PET-OMAD-S (machine-learned potential) gives Ag$_3$PS$_4$ (space group No. 215) (remark: without LO-TO splitting) a highest optical phonon frequency at Γ of 471 cm^-1.
PET-MAD-S 1.6 (machine-learned potential) predicts that Cu$_2$HgSiSSe$_3$ (space group No. 8) (remark: without LO-TO splitting) has a highest optical phonon frequency at Γ of 448 cm^-1.
rVV10 predicts that C$_{10}$H$_{12}$N$_4$O$_5$Te (space group No. 1) (remark: without LO-TO splitting) has a highest optical phonon frequency at Γ of 3487 cm^-1.
PET-MAD-S 1.6 (machine-learned potential) gives VZnGa$_2$ (space group No. 119) (remark: without LO-TO splitting) a highest optical phonon frequency at Γ of 289 cm^-1.